Computed values

Calculations on a surface Mg atom (bonded to 3 O, and to F of the adsorbate; 0.6 Å above the adsorbate-free surface's top heavy atom) beside reacted XeF2 (split into Xe (with no bond to the surface) and 2 × F (on Mg)) on clean MgO(100) (at a coverage of 0.71/nm²) with PBEsol ΔSCF on r2SCAN+rVV10 geometries (remark: its lab check passed, but had no case like this; its calibration, in a metal, may not carry over; other products may be lower) yield a core-level Mg 2p3/2 binding energy (from the vacuum level of the adsorbate-free surface, calibrated to one measured line) of 54.22 eV.

With DFT (r2SCAN), we obtain for O-substituted cubic BN (F-43m) ([O] = 1.3×10²¹ cm⁻³, 1.56% of N sites) (non-SOC calculation, ordered array of neutral impurities, host at its undoped r2SCAN lattice constants) (remark: not checked against measurements) a Fermi level above the conduction band edge (undoped host with as many electrons in rigid bands) of 0.480 eV and a density of states at the Fermi level (undoped host with as many electrons in rigid bands) of 4.4e+21 per eV per cm³.